Calculated properties

La2Ag2Hf3O10 (I4/mmm) / MACE-MPA-0+D3(BJ) (machine-learned potential) (remark: without LO-TO splitting) / ω_max(Γ): 756 cm^-1
HfNb5N6 (P-6m2) / PET-OMat-S (machine-learned potential) / formation energy from the elements: -1.18 eV per atom